| Compound | Symmetry | System | Functional | Surface energy [J/m2] |
|---|---|---|---|---|
| (02$\bar{2}$1)-oriented Zr$_2$Fe$_3$Ni surface | R$\bar{3}$m, rhombohedral | - | DFT-r2SCAN | 2.2 |
| La3Cu3Sb4 | I-43d | (110) surface | DFT-r2SCAN | 1.1 |